First-principles data

formula; symmetry; case; functional; remark; work function [eV]; expt.
monoclinic Co₃Ni₂Ru₂; Cm, monoclinic; (010) facet, 7.1 Å thick film; GGA-PBEsol; -; 4.97; -
tetragonal Ag₂GeLaSn; I4mm, tetragonal; (100) facet, 8.8 Å thick film; r²SCAN; -; 3.55; -
monoclinic GeSiTiZr; Pm, monoclinic; (010) facet, 9.2 Å thick film; GGA-PBEsol; -; 3.79; -
tetragonal Ag₂InY₃; P4/mmm, tetragonal; (101) facet, 13.7 Å thick film; r²SCAN; -; 3.40; -
Cu₂Sn₃; -; thin (0001)-oriented layer, thickness of about 8 Å, with substitution of the outermost Cu by Au; r²SCAN; -; 4.29; -
trigonal Al₂CNTa₄; P3̄m1, trigonal; (112̄0) facet, 7.5 Å thick film; HISS; -; 3.75; -
tetragonal Ni₂RhZn₃; P4/mmm, tetragonal; (101) facet, 8.3 Å thick film; r²SCAN; -; 4.37; -
MoO2; -; (111) film, about 8 Å thick, with Se for the outermost O; LDA; doubtful; 5.12; -
CuInMgTi; -; thin (110)-oriented layer, thickness of about 11 Å, with substitution of the outermost In by Al; HSE06; doubtful; 3.91; -
cubic indium; P4₁32, cubic; (001) facet, 8.1 Å thick film; GGA-PBEsol; -; 3.97; In (I4/mmm): work function 4.1 eV
Y2Rh2Zn; Immm; (010) surface, 11.6 Å film; r²SCAN; -; 3.44; -
tetragonal Al₄Ti₂Y; I4/mmm, tetragonal; (100) facet, 3.4 Å thick film; rMS-RPBEl; -; 4.31; -
Co6GaAl5; Cmmm; (010) surface, 12.0 Å film; GGA-PBEsol; -; 4.95; -
tetragonal Hf₄N₄Ta; I4/m, tetragonal; (001) facet, 9.1 Å thick film; r²SCAN; -; 2.98; -
orthorhombic Al₆Co₅Ru; Cmmm, orthorhombic; (010) facet, 12.1 Å thick film; HSE06; -; 4.68; -
tetragonal MnPt₂Zr; I4̄m2, tetragonal; (100) facet, 7.8 Å thick film; vdW-DF-C09; -; 4.07; -
monoclinic AlFeNi₄; C2/m, monoclinic; (100) facet, 3.8 Å thick film; r²SCAN; -; 4.22; -
tetragonal PtRh₂Ru; I4/mmm, tetragonal; (100) facet, 7.6 Å thick film; HSE06; -; 5.30; -
orthorhombic Ir₆Mg₅Ti; Immm, orthorhombic; (001) facet, 19.5 Å thick film; HISS; -; 4.15; -
tetragonal Nb₂Sn; I4/mmm, tetragonal; (001) facet, 9.1 Å thick film; HISS; -; 3.56; -
Ge2C; I41/amd; (110) surface, 11.0 Å film; GGA-PBEsol; -; 5.07; -
orthorhombic Al₂MoTi; Imm2, orthorhombic; (010) facet, 6.3 Å thick film; HSE06; -; 4.31; -
CaLa2As2; P4/mbm; (100) surface, 12.0 Å film; r²SCAN; -; 3.13; -
SrCa2Ir; Cmcm; (001) surface, 13.8 Å film; mBEEF; -; 2.84; -
tetragonal InNiY₂; P4/mmm, tetragonal; (110) facet, 12.0 Å thick film; LDA; -; 3.55; -
tetragonal IrNb₃Pt₂; P4/mmm, tetragonal; (110) facet, 6.0 Å thick film; GGA-PBEsol; -; 4.57; -
tetragonal Mg₅Zn₄; I4/mmm, tetragonal; (100) facet, 4.4 Å thick film; r²SCAN+D3(BJ)-ATM; -; 3.75; -
tetragonal Ge₂Ti₂V; P4/mbm, tetragonal; (100) facet, 13.1 Å thick film; GGA-PBEsol; -; 4.08; -
rhombohedral LiO₃Ru; R3c, rhombohedral; (112̄0) facet, 10.0 Å thick film; GGA-PBEsol; -; 5.66; -
Pd2Te3; P-3m1; (10-10) surface, 3.5 Å film; GGA-PBEsol; -; 4.51; -
tetragonal AuGa₂LaPt; P4/nmm, tetragonal; (110) facet, 8.7 Å thick film; HSE06; -; 3.87; -
Sc6BiO12; R-3; (10-11) surface, 11.9 Å film; r²SCAN; -; 6.70; -